DFT results

| compound | symmetry | case | theory | result |
|---|---|---|---|---|
| AlNi₈ | I4/mmm, tetragonal | (0 0 1) face, 3.5 Å film | optPBE-vdW | magnetic moment 0.4 μ_B/atom |
| Se₄SnZr | Cmc2₁, orthorhombic | Br substituting for Se (site 4 of 4), 1 in 24 | HSE06+D3(BJ) | calculated max. energy gap near EF 0.859 eV; calculated energy gap between occupied and unoccupied states 0.000 eV |